First-principles data

N on O's site next to Ta on Hf's site in monoclinic HfO2 (space group P21/c) (charge +1, spin 1/2, on the O site with 3 Hf at a mean 2.08 Å, about C1 symmetry, nucleus: O with 1 Ta at 2.17 Å and 3 Hf at 2.18 to 2.29 Å, 2.85 Å from the atom with the most spin) was studied in DFT-HSE06 (remark: this charge is never the stable one), where its isotropic ¹⁷O hyperfine coupling a equals -7.78 MHz, its axial ¹⁷O hyperfine coupling b (A∥ = a + 2b) equals -3.71 MHz, its quadrupole coupling eQVzz/h of ¹⁷O equals -1.70 MHz, its field-gradient asymmetry η equals 0.58, its net spin on the atom (in its Voronoi cell) equals 0.021 electrons and its net s spin on the atom (in its PAW sphere) equals 0.001 electrons. Within DFT-HSE06, Pd$_\text{Ge}$ in rutile GeO$_{2}$ (space group P4$_{2}$/mnm, no. 136) (charge -1, spin 1/2, about C2h symmetry, nucleus: O with 2 Ge at 1.80 Å and 1 Pd at 2.08 Å, 2.08 Å from the atom with the most spin, mean of 2 alike) is found to have an isotropic ¹⁷O hyperfine coupling a of -141 MHz, an axial ¹⁷O hyperfine coupling b (A∥ = a + 2b) of -16.5 MHz, a quadrupole coupling eQVzz/h of ¹⁷O of 7.61 MHz, a field-gradient asymmetry η of 0.47, a net spin on the atom (in its Voronoi cell) of 0.103 electrons and a net s spin on the atom (in its PAW sphere) of 0.016 electrons.